With HSE06, we obtain for monoclinic CsAlS2 in C2/c, no. 15 (-0.75% uniaxial strain along [010]) a maximum first-shell bond length around cesium of 3.788 Å and an average lateral strain of 0.183 %.

Calculations on Cs3NbO4 in Imm2 (-1.5% biaxial strain in the (001) plane) with HSE06 yield a maximum first-shell bond length around cesium of 3.063 Å and an out-of-plane strain ε_⊥ for the (001) orientation of 1.035 %.